Computed values

At the r2SCAN+D3(BJ) level, a neutral W vacancy in 2H-WS2 (space group P63/mmc) (24-atom cell) shows an average outward movement of the atoms coordinating the defect site of 0.016 Å and a largest displacement magnitude among host-lattice atoms of 0.095 Å. According to HSE06, the (001) face of gamma-SnF2 (film thickness 8.2 Å) has a calculated VBM–CBM gap of 4.6 eV.